CH3C adsorbed on Al-terminated theta-CuAl2(001) by rev-vdW-DF2 -> smallest bond length between C of the adsorbate and Al of the surface 2.00 Å, d_C–C of the adsorbed species 1.53 Å, internal C-H bond length of the adsorbate 1.10 Å
clean (0001) surface of ruthenium, reaction [C6H17N2Si]* + TiCl4 → Cl* + [C6H17N2Si]TiCl3* at a full inhibitor layer of bis(dimethylamino)dimethylsilane (bound by SiMe2(NMe2)2 → SiC6H17N2* + ½ H2; 1.9 per nm²), cell footprint 1.57 nm², gas pressure set to 10 Pa by transition-state theory on optB88-vdW//r2SCAN+rVV10 (remark: not checked against measurements; from a constrained structure, not a true saddle; the adsorbed precursor is ionized, so this holds only at about one per cell; with estimated vibrations) -> log10 of the surface reaction rate constant relative to the adsorbed state, k in s⁻¹, T = 250 °C 8.1
a-SiBCN (8 at.% H, Si28B24N54C8H10 supercell), reaction B-N + HF → B-F + H-N of one molecule with one B-N bond, lowest obtained in a survey of bonds of the same type by rev-vdW-DF2 on r2SCAN+rVV10 geometries (remark: barely checked against measurements; the glass is a bond-switching model; this glass's gap and easiest reactions may be those of defects; probably about 0.2 eV too low, to judge by coupled cluster on molecules; the molecule may have easier ways to react; the attacked bond doesn't fully break) -> E_TS (vs. free gas + empty glass) -0.49 eV
low-density a-InGaZnO4 (ρ = 4.75 g/cm³), O atom (neighbours In at 2.07 Å (which has 5 O), Zn at 2.13 Å (5 O), In at 2.22 Å (5 O), In at 2.27 Å (5 O)), melt-quench model no. 1, without defects, 1 eV smearing, energy calibration from the experimental ZnO peak position by LAK with a full core hole on r2SCAN geometries (remark: not checked against measurements; a learned potential made the glass) -> O K-edge σ_abs at peak 1 of 4 0.84 Mb, O K-edge absorption cross section at the 2nd of 4 peaks 0.77 Mb, σ_peak (O K-edge XAS, peak 3 of 4) 0.42 Mb, O K-edge XAS intensity at the top of peak 4 of 4 (as a cross section) 0.41 Mb
pyridine adsorbed on 4H-SiC(0001), with one OH on each top Si atom, molecular adsorption, coverage 1.02 nm⁻² by r2SCAN+rVV10 (remark: an idealized termination) -> sum of the net atomic Bader charges over the adsorbate 0.06 e, VL shift upon adsorption -0.69 eV
amorphous In-Ga-Zn oxide (In:Ga:Zn = 1:2:1), Zn atom (bonded to 4 O at 1.86 to 2.04 Å), defect-free, quenched sample 4 by r2SCAN (remark: such values missed their lab check; a learned potential made the glass; the sign means little, as η is near 1) -> C_Q (e²qQ/h) of ⁶⁷Zn 25.5 MHz, EFG asymmetry parameter η 0.91
reaction AlH(dmap)* → Al(dmap)* + H* on Al/Ni-terminated NiAl(110), dmap: 1-dimethylamino-2-propoxide by optB88-vdW//rev-vdW-DF2 (remark: this method puts whole depositions too far uphill) -> energy of reaction with all species adsorbed separately 0.12 eV
otherwise clean Si0.5Ge0.5(001)-2×1, strained to the lattice of Si (−2.0%), reaction GeH2* → GeH* + H* (decomposition of an adsorbed fragment; the group's H moves to a surface Si atom that is two bonds from its site) bridging the two atoms of one dimer (Si and Si), 2.36 nm² cell by transition-state theory on RPBE//r2SCAN+rVV10 (remark: r2SCAN+rVV10 missed its lab check on barriers; one random arrangement of the alloy) -> log10 of k in 1/s for the activated step at a temperature of 400 °C 8.0, log10 of k in 1/s for the activated step at a temperature of 600 °C 9.2, log10 of k in 1/s for the activated step at a temperature of 800 °C 10.0, log10 of k in 1/s for the activated step at a temperature of 1000 °C 10.5
Ir_4 on fully CH3-terminated Si(111) (one CH3 on each top Si atom), most stable configuration found, no reaction with the surface by PBEsol (remark: the same calculation in r2SCAN+rVV10 missed its lab check) -> energy per metal atom referenced to the bulk phase of the metal 3.89 eV, binding energy per atom relative to free atoms (positive = bound) 4.48 eV
low-density amorphous SiO2, one HF molecule, most stable location in one simulation box, center-to-nearest-atom distance in undisturbed glass: 2.65 Å, shortest contact: H···O 1.71 Å by PBE0-D3(BJ) on r2SCAN+rVV10 geometries (remark: not checked against measurements; the glass is a bond-switching model) -> solution energy E_sol (gas-phase reference, negative = bound) -0.39 eV
α-aluminium oxide (R-3c), C(Al)–N(O) complex, charge +1, spin 1/2, about C1 symmetry, nucleus: Al with 5 O at 1.76 to 2.06 Å and 1 N at 2.13 Å, 2.13 Å from the atom with the most spin by DD-PBE0 on HSE06 geometries (remark: this charge is never the stable one) -> e²qQ/h of ²⁷Al -6.55 MHz, spin density integrated over the atom's Voronoi cell -0.005 electrons
an isolated pair of neutral Ti atoms, lowest electronic state found, head-on collision, by centre-of-mass energy by scalar-relativistic MP2 (remark: not checked against measurements) -> closest-approach distance at 100 eV 0.906 Å, closest-approach distance at 300 eV 0.694 Å, closest-approach distance at 1000 eV 0.4899 Å, closest-approach distance at 3000 eV 0.3281 Å
copper (110) surface, bare before adsorption, with 2.8 × 10¹⁴ I atoms/cm² adsorbed, cell area 0.72 nm² by r2SCAN+rVV10 -> mean Bader charge of added I bonded to 4 Cu -0.34 e, mean I-Cu bond length for added I bonded to 4 Cu 2.793 Å
non-crystalline In–Ga–Zn oxide with [In]:[Ga]:[Zn] = 3:1:2, In atom (bonded to 5 O; 2.80 Å from the defect) at interstitial H (charge -1; as a hydroxyl; nearest metals Ga at 2.5 Å, In at 2.8 Å, Zn at 2.8 Å, Zn at 3.2 Å and Ga at 3.3 Å) by r2SCAN (remark: such values missed their lab check, which had only other elements; a learned potential made the glass; it may ionize in a larger cell; metals trap two of the electrons, and in HSE06 such forms are almost never as stable as charge +1) -> C_Q (e²qQ/h) of ¹¹⁵In -257 MHz, EFG asymmetry parameter η 0.55
ZrAl (Cmcm), Zr(i) defect by RPBE (remark: not checked against measurements; its lowest form is Zr on Al's site plus Al interstitial) -> E_f,eff (300 °C, stoichiometric composition) 3.31 eV, binding energy of the complex for Zr on Al's site and Al interstitial (energy released on pairing) 0.41 eV
In-Ga-O in the amorphous phase (In:Ga at. ratio 3:1), H atom (neighbours Ga at 1.66 Å (which has 3 O), In at 1.96 Å (5 O); nearest O at 2.71 and 2.72 Å) at an O vacancy holding one H (charge 0; as H on metal; the missing O was bonded to 2 In and 2 Ga; nearest metals Ga at 2.0 Å, In at 2.3 Å, Ga at 2.4 Å, In at 2.4 Å and Ga at 3.4 Å) by LAK on r2SCAN geometries (remark: not checked against measurements; a learned potential made the glass; it may ionize in a larger cell; this form is never the stable one in HSE06) -> isotropic ¹H HFCC 1.7 MHz, smallest-magnitude eigenvalue of the ¹H hyperfine matrix 1.0 MHz, ¹H A-tensor principal value (middle by absolute value) 1.2 MHz, largest-magnitude principal value of the ¹H hyperfine tensor 3.0 MHz
w-AlN:B with B at 6.25% of cation sites, stress-free, Al45B3N48 SQS supercell, one configuration by r2SCAN+rVV10 -> density ρ 3.300 g/cc, effective IR-active phonon frequency for E ⊥ c 673 cm-1, effective polar phonon frequency for E ∥ c 624 cm-1
the aqueous equilibrium [WO2(OH)2(H2O)2] + H4SiO4 ⇌ [WO2(H3SiO4)(OH)(H2O)2] + H2O, ligand, in any protonation state: silicate by r2SCAN-D4/SMD//B3LYP-D4 with 12 explicit outer waters (remark: not checked against measurements, and ωB97M-V/SMD's mean absolute error on binding constants is 1.8 log units) -> log K value for the reaction at 25 °C -0.3
amorphous HfO2 with 6.7 OH per nm², reaction [C6H5N]H* + Hf(NMe2)4 → [C6H5N]Hf(NMe2)3* + HNMe2 (Hf(NMe2)4 = tetrakis(dimethylamido)hafnium) at a full inhibitor layer of aniline (bound by aniline + OH* → C6H6N* + H2O; 4.2 per nm²), 1.19 nm² cell by optB88-vdW//r2SCAN+rVV10 (remark: not checked against measurements; one patch of a glass that a learned potential made) -> reaction energy including product desorption, relative to the separated reactants 0.88 eV
hydrogenated amorphous silicon carbonitride (SiCN:H) with 39% H (modelled as Si36N22C28H54), reaction Si-H + HBr → Si-Br + H2 of one molecule with one Si-H bond, at one 1.5 Å bond picked as typical, with the attacked Si bonded to 1 H, 1 N and 2 C, and the leaving H to 1 Si, in the product by r2SCAN+rVV10 (remark: the glass is a bond-switching model) -> distance of the molecule's bromine atom from the attacked silicon atom 2.31 Å
Si(NHSiH3)3-NH2 + H3O⁺ acid hydrolysis reaction in water (Si–N cleavage, silicon nitride cluster model), 3 added explicit waters, c(etchant) = 1 mol/L, along the associative path by B3LYP-D4/C-PCM (remark: this method missed its lab check; ωB97M-V's Si-N barriers are far below those from measured etch rates) -> free energy rise between the two structures that determine the ωB97M-V barrier (25 °C) 45.1 kJ mol⁻¹
gaseous Mo(NtBu)2Cl2, name: bis(tert-butylimido)dichloromolybdenum by ωB97M-V//ωB97X-D3(BJ) -> contribution of nitrogen 2p atomic orbitals to the molecular orbital that loses an electron on vertical ionization 68 %, contribution of carbon 2p atomic orbitals to the molecular orbital that loses an electron on vertical ionization 12 %, contribution of chlorine 3p atomic orbitals to the molecular orbital that loses an electron on vertical ionization 7 %, contribution of molybdenum 4d atomic orbitals to the molecular orbital that loses an electron on vertical ionization 6 %, RMS radius of the orbital vacated by vertical ionization 2.2 Å
polar orthorhombic (Pca21) ZrO2 with Ni on 6.25% of the cation sites and compensating vacancies on 3.12% of the O sites, stress-free, one quasi-random Zr30Ni2O62 cell by r2SCAN+rVV10 (remark: not checked against measurements) -> cell length a 5.243 Å, lattice constant b 5.062 Å, c-axis lattice parameter 5.095 Å
dissociative electron attachment to gas-phase Hf(OH)2 producing Hf(OH)⁻ and OH by r2SCAN-D4//ωB97X-D3(BJ) (remark: not checked against measurements) -> 0 K thermochemical limit for the reaction 5.17 eV